Calculated properties

r2SCAN predicts that interstitial He in Hf5N6 (space group C2/m) has an Eb of one added He atom of -0.72 eV, a volume occupied by a single inserted He atom of 1.8 Å^3 and a Δμ_tot of the cell upon incorporation of a single He atom of 0.00 μB. r2SCAN predicts that ScNb3C3 (space group Pm-3m) has a formation energy per atom of -0.50 eV per atom. r2SCAN+rVV10 gives monoclinic Li2MgSnSe4 (space group P2/m) a bulk elastic modulus of 46 GPa. HSE06 predicts that tetragonal LaZnSbO (space group P4/nmm) has a formation energy per atom of -1.88 eV per atom.